Computed values

DFT-LDA predicts that wurtzite ZnO with Li on 4.17% of the cation sites and compensating vacancies on 2.08% of the O sites (stress-free, one quasi-random Zn46Li2O47 cell, single domain) (remark: not checked against measurements) has a piezoelectric tensor component e33 of 1.27 C/m², a piezoelectric tensor component e31 of -0.67 C/m², a piezoelectric tensor component e15 of -0.51 C/m² and a clamped-film piezoelectric coefficient e31,f of -1.33 C/m².
r2SCAN meta-GGA gives polar orthorhombic (Pca21) ZrO2 with Sr on 6.25% of the cation sites and W on 6.25% of the cation sites (stress-free, one quasi-random Zr28Sr2W2O64 cell, single domain, axis 1 the long one and 3 along the polarization as counted from fluorite) (remark: not checked against measurements) a piezoelectric tensor component e33 of -2.66 C/m², a piezoelectric tensor component e31 of -4.20 C/m², a piezoelectric tensor component e32 of -2.79 C/m², a piezoelectric tensor component e15 of -0.51 C/m² and a piezoelectric tensor component e24 of 0.64 C/m².
DFT-LDA predicts that polar orthorhombic (Pca21) Hf0.5Zr0.5O2 with Ta on 12.5% of the cation sites and N on 6.25% of the anion sites (stress-free, one quasi-random Hf14Zr14Ta4O60N4 cell, single domain, axis 1 the long one and 3 along the polarization as counted from fluorite) (remark: not checked against measurements) has a piezoelectric tensor component e33 of -1.37 C/m², a piezoelectric tensor component e31 of -1.37 C/m², a piezoelectric tensor component e32 of -1.48 C/m², a piezoelectric tensor component e15 of -0.26 C/m² and a piezoelectric tensor component e24 of 0.77 C/m².
DFT (PBEsol) predicts that polar orthorhombic (Pca21) Hf0.5Zr0.5O2 with Y on 3.12% of the cation sites and F on 1.56% of the anion sites (stress-free, one quasi-random Zr16Hf15YO63F cell, single domain, axis 1 the long one and 3 along the polarization as counted from fluorite) (remark: not checked against measurements) has a piezoelectric tensor component e33 of -1.40 C/m², a piezoelectric tensor component e31 of -1.51 C/m², a piezoelectric tensor component e32 of -1.56 C/m², a piezoelectric tensor component e15 of -0.24 C/m² and a piezoelectric tensor component e24 of 0.72 C/m².